Computed values

| Compound | Space group | Case | Theory | Result |
|---|---|---|---|---|
| monoclinic AlTi8Sb2 | C2/m | (001)-oriented surface, 12.7 Å thick film | HISS | calculated band-gap energy 0.00 eV |
| tetragonal In4BaGe2 | P4_2/mnm | Si dopant on a Ge site (SiGe), 1 out of 8 | r²SCAN | lattice parameter a 9.135 Å; unit-cell parameter c 4.517 Å; mean dopant-site bond length (CN = 6) 2.900 Å; ΔV/V (per-atom volumes) -0.515 % |